When the reaction HfBr2* + F* + SiBr4(g) → HfBr3* + SiFBr3(g) at a top Hf atom (originally bonded to 6 F; already out on the surface, 6.3 Å from its lattice site) on fluorinated monoclinic HfO2(-111), with 18.3 F per nm² (in a rebuilt form of the surface, 1.31 nm² cell) is calculated with HSE06-D3(BJ)//r2SCAN+rVV10 (remark: not checked against measurements; the surface has many rebuilt forms, and lower ones may exist; the surface is metastable, as it has a lower form), the reaction energy of the ligand's uptake is -0.28 eV.